| Crystal | Symmetry | System | Method | Remark | Surface energy [J/m^2] |
|---|---|---|---|---|---|
| ordered W₀.₇₅Mo₀.₂₅C | P6̄m2 | (112̄0) slab, 4.3 Å thick layer | rev-vdW-DF2 | doubtful: it includes the strain energy of another functional's geometry | 4.19 |
| Pt-Au-Ag compound PtAuAg₂ | P6̄m2 | (112̄0) slab, 4.2 Å thick layer | MS-PBEl | doubtful: it includes the strain energy of another functional's geometry | 1.29 |
| Pd-Cu-Zn compound Pd₃CuZn | Cmcm | (001) slab, 8.1 Å thick layer | MACE-MPA-0 (machine-learned potential) | - | 1.36 |
| tantalum nickel germanide Ta₂NiGe | P2₁/m | (010) slab, 5.4 Å thick layer | HSE06 | doubtful: it includes the strain energy of another functional's geometry | 2.50 |
| Mg-Ir-Rh-In compound Mg₃Ir₂RhIn₃ | P6̄2m | (101̄0) slab, 13.2 Å thick layer | HISS | doubtful: it includes the strain energy of another functional's geometry | 1.43 |
| Mg-Hf-Zr-Pd compound MgHfZrPd | P4mm | (110) slab, 13.8 Å thick layer | PET-OMAD-S (machine-learned potential) | - | 1.51 |
| RbO₄Br | Pnma | (100) slab, 4.7 Å thick layer | PBEsol+D3(BJ) | doubtful: it includes the strain energy of another functional's geometry | 0.22 |
| cesium potassium gold arsenide Cs₃K₂AuAs₂ | R3̄m | (112̄0) slab, 14.9 Å thick layer | GGA-PBEsol | - | 0.31 |